Pd$_2$Se$_3$ [#167], (0001) slab, film thickness 10.9 Å by LDA → average DOS within approximately ±0.4 eV of the Fermi level 0.515 states/eV per atom